SevenNet-0 (machine-learned potential) gives Ni2V2N (P4/mmm) (remark: without LO-TO splitting) an ω<sub>max</sub>(Γ) of 705 cm⁻¹.